First-principles data

## am-InGaZnO4, In atom (bonded to 6 O; 3.86 Å from the defect) at an O vacancy holding one H (charge +1; as H on metal; the missing O was bonded to 2 Ga and 1 Zn; nearest metals Ga at 1.8 Å, Zn at 1.8 Å, Ga at 2.9 Å, Zn at 3.8 Å and Ga at 3.9 Å)
r2SCAN meta-GGA results
remark: such values missed their lab check, which had only other elements; a learned potential made the glass
C_Q (e²qQ/h) of ¹¹⁵In: 95 MHz
asymmetry ηQ of the quadrupole coupling tensor: 0.46